When YGe2InTe5 [P3m1, no. 156] is calculated with rev-vdW-DF2, the computed band-gap energy is 0.17 eV.